Simulation summary

According to PBEsol ΔSCF on r2SCAN+rVV10 geometries, a Cl atom (in Cl2Si; bonded to Si) of reacted SiHCl3 (split into Cl2Si (on Ru), H (on Ru) and Cl (on Ru)) on pristine Ru(0001) (surface concentration Γ = 0.99 nm⁻²) (remark: not checked against measurements; other products may be lower) has a Cl 2p3/2 binding energy shift relative to Cl bonded to Si in gas-phase SiHCl3 (work function of the adsorbate-free surface added) of -2.57 eV. According to PBEsol ΔSCF on r2SCAN+rVV10 geometries, a Cl atom (bonded to B; accepting an H bond from O; one of 2 alike) of intact adsorbed BCl3 on (101) surface of α-cristobalite SiO2 with a single-silanol density of 4.9 nm⁻² (surface concentration Γ = 0.61 nm⁻²) (remark: not checked against measurements) has a Cl 2p3/2 XPS chemical shift referenced to the Cl atom bonded to B in the free BCl3 molecule of -1.84 eV. At the HSE06 ΔSCF on r2SCAN+rVV10 geometries level, a Cl atom (in Cl3Ge; bonded to Ge, and to Al of the surface) of reacted GeCl4 (split into Cl3Ge (on Al and O) and Cl (on Al)) on clean α-Al2O3(0001) (surface concentration Γ = 0.73 nm⁻²) (remark: not checked against measurements; other products may be lower) shows a Cl 2p3/2 XPS chemical shift referenced to the Cl atom bonded to Ge in the free GeCl4 molecule of -0.78 eV. According to PBEsol ΔSCF on r2SCAN+rVV10 geometries, a Cl atom (bonded to 3 Ir of the surface) of the adsorbed product of the step HfCl4 → HfCl3* + Cl* on pristine Ir(111) (surface concentration Γ = 0.98 nm⁻²) (remark: not checked against measurements; the product may have lower forms) has a Cl 2p3/2 binding energy shift relative to Cl bonded to Hf in gas-phase HfCl4 (work function of the adsorbate-free surface added) of -1.61 eV. According to PBEsol ΔSCF on r2SCAN+rVV10 geometries, a Cl atom (in Cl3W; bonded to W, and to 2 Mo of the surface; Cl-W 2.44 Å, Cl-surface Mo 2.60 to 2.65 Å) of the adsorbed product of the step WCl4* → WCl3* + Cl* (earlier: WCl5 dissociates at its bond to Cl) on pristine Mo(110) (surface concentration Γ = 0.89 nm⁻²) (remark: not checked against measurements; the product may have lower forms) has a Cl 2p3/2 binding energy shift relative to Cl bonded to H in gas-phase HCl (work function of the adsorbate-free surface added) of -2.90 eV.